First-principles data

BiScV2O8 (I-4m2, #119) / r²SCAN+rVV10 / net moment 0.00 μB/atom
CaMg2P2 (P-3m1, #164) / r²SCAN / energy of formation -1.15 eV/atom
BaTaO2(OH)3 (P1, #1) / r²SCAN+rVV10 / calculated band gap 3.90 eV
beta-Cu2HgI4 (I-42m) / r²SCAN+rVV10 / density 6.18 g/cm³ / energy above competing phases 5 meV/atom / cohesive energy 2.36 eV/atom; vs measured: density 6.009 g/cm³